Simulation summary

r²SCAN predicts that Li<sub>2</sub>SbS<sub>3</sub> (space group P-1) has a net magnetization of 0.00 μB per atom. r²SCAN+U gives Fe<sub>8</sub>O<sub>9</sub> (space group P1) a net magnetization of 0.00 μB per atom. HSE06+D3 gives AsPO4 (space group Pnma) a net magnetization of 0.00 μB per atom. r²SCAN gives ThMg<sub>2</sub>Si<sub>2</sub> (space group P-3m1) a net magnetization of 0.00 μB per atom. r²SCAN predicts that Cu<sub>7</sub>Ga (space group Fm-3m) has a net magnetization of 0.00 μB per atom. r²SCAN+rVV10 predicts that GeSb<sub>4</sub>Po<sub>7</sub> (space group P-3m1) has a net magnetization of 0.00 μB per atom. r²SCAN predicts that HfFeSb (space group Pnma) has a net magnetization of 0.00 μB per atom. r²SCAN gives LaCu4Ga (space group Cmmm) a net magnetization of 0.00 μB per atom. r²SCAN gives Li<sub>4</sub>TaO<sub>4</sub> (space group I4/m) a net magnetization of 0.00 μB per atom. r²SCAN+rVV10 gives CdInSbTe (space group R3m) a net magnetization of 0.00 μB per atom. r²SCAN gives Ba<sub>4</sub>Nb<sub>2</sub>O<sub>9</sub> (space group P321) a net magnetization of 0.00 μB per atom. r²SCAN gives AgAsO<sub>2</sub> (space group P2<sub>1</sub>) a net magnetization of 0.00 μB per atom. r²SCAN+U+rVV10 gives farringtonite-type cobalt phosphate a net magnetization of 0.00 μB per atom. r²SCAN+rVV10 predicts that Na<sub>2</sub>LiP (space group P6<sub>3</sub>/mmc) has a net magnetization of 0.00 μB per atom. r²SCAN predicts that Ag<sub>2</sub>Al<sub>2</sub>Te<sub>3</sub>Se (space group C2) has a net magnetization of 0.00 μB per atom. r²SCAN predicts that Sc<sub>3</sub>Ni<sub>6</sub>Ge<sub>2</sub> (space group Im-3m) has a net magnetization of 0.00 μB per atom. r²SCAN+rVV10 gives Si<sub>2</sub>TeS (space group P2<sub>1</sub>/m) a net magnetization of 0.00 μB per atom. HSE06 predicts that FeWO<sub>4</sub> (iron tungstate) (space group P-1) has a net magnetization of 0.00 μB per atom. r²SCAN gives HfZr3C2 (space group R-3m) a net magnetization of 0.00 μB per atom. r²SCAN gives ZnSe (zinc selenide) (space group Fm-3m) a net magnetization of 0.00 μB per atom. r²SCAN gives Hf<sub>3</sub>TiN<sub>4</sub> (space group Cmmm) a net magnetization of 0.00 μB per atom. r²SCAN gives La<sub>2</sub>TiN<sub>3</sub> (space group Cmcm) a net magnetization of 0.00 μB per atom. r²SCAN gives ZrNiZn<sub>4</sub> (space group Pmma) a net magnetization of 0.00 μB per atom. r²SCAN predicts that Sc3NiSi3 (space group C2/m) has a net magnetization of 0.00 μB per atom.